Hf5Ta4Ti [P4/mmm, No. 123] was studied in PET-OMat-S (machine-learned potential), where its B_0 equals 114 GPa.
Within DFT (PBEsol), Ge3U [Pm-3m, No. 221] is found to have a B_0 of 125 GPa.
Within PET-OMat-S (machine-learned potential), BeCd2HgMg2S6 [Pm, No. 6] is found to have a B_0 of 57 GPa.
Au7Mn5 [C2/m, No. 12] was studied in MACE-MPA-0 (machine-learned potential), where its B_0 equals 111 GPa.
Within HSE06 hybrid DFT, Zn5SeTe4 [I-4m2] is found to have a B_0 of 50 GPa.
Within PET-MAD-S 1.6 (machine-learned potential), PRbZn [P-6m2, No. 187] is found to have a B_0 of 41 GPa.
N4NbZr4 [I4/m, No. 87] was studied in r2SCAN meta-GGA, where its B_0 equals 236 GPa.
Within r2SCAN meta-GGA, GaNi3 [I4/mmm, No. 139] is found to have a B_0 of 204 GPa.
Be2Ge [Fm-3m, No. 225] was studied in DFT-LDA, where its B_0 equals 103 GPa.
AuAg2Sn4 [C2/m] was studied in r2SCAN meta-GGA, where its B_0 equals 69 GPa.
Within DFT (PBEsol), SiSrZn [P-6m2, No. 187] is found to have a B_0 of 55 GPa.
Within GFN1-xTB (tight binding), In8P7As [Fmm2] is found to have a B_0 of 66 GPa.
AgGaCl4 [P-1] was studied in SevenNet-0+D3(BJ) (machine-learned potential), where its B_0 equals 11 GPa.
CoCu3Pd2Sn6 [P3m1, No. 156] was studied in MACE-MPA-0 (machine-learned potential), where its B_0 equals 85 GPa.
Within r2SCAN meta-GGA, Ba2O6SnTa [P4/mmm, No. 123] is found to have a B_0 of 131 GPa.
BaGeMg4Si2 [P4/mmm, No. 123] was studied in SevenNet-0 (machine-learned potential), where its B_0 equals 48 GPa.